Crystal, Symmetry, System, Functional, Result
HgSn₃TeSe₃, "Amm2, No. 38", -, r²SCAN, density of states within about 0.2 eV of the Fermi level 0.257 states/eV per atom
MnPt₂Ni₃, "Pmmm, No. 47", external pressure of 12 GPa, TM, density of states within about 0.2 eV of the Fermi level 1.329 states/eV per atom; spin polarisation near the Fermi level 3.28 %; largest spin moment on one atom 3.040 μB
Fr₉Bi₂Sb, "Immm, No. 71", -, HSE, lattice constant a 6.764 Å; lattice constant b 9.582 Å; lattice constant c 20.31 Å; density 6.427 g/cm³; mean distance to the nearest neighbour 4.109 Å; shortest distance from Fr to its first shell of neighbours 4.079 Å
Fe₂PdAl₂B₂, "Cmmm, No. 65", ε_biax = -0.8% in the (001) plane, r²SCAN, calculated band gap 0.0 eV
BeZnSeTe, "Pmm2, No. 25", ε_biax = -1% in the (010) plane, evGW@r²SCAN, calculated smallest direct gap 2.771 eV
In₃TeSeS₂, "P1̄, No. 2", "P1̄-type order, 60% pairs of dissimilar atoms", GGA-PBEsol, volume 25 Å³ per atom
BaSnHf₂O₆, "Pmm2, No. 25", -, r²SCAN, mean electron effective mass 0.90 electron masses
H₄MnP₃NS₆, "R3, No. 146", -, HISS, net magnetic moment 0.3 μB per atom